Computed values

| Compound | Symmetry | Functional | Remark | Top optical phonon [cm-1] |
|---|---|---|---|---|
| RuAl5Cu | P-6m2, hexagonal | SevenNet-l3i5 (machine-learned potential) | without LO-TO splitting | 435 |
| RbCsPtI6 | F-43m, cubic | PET-OMat-S (machine-learned potential) | without LO-TO splitting | 172 |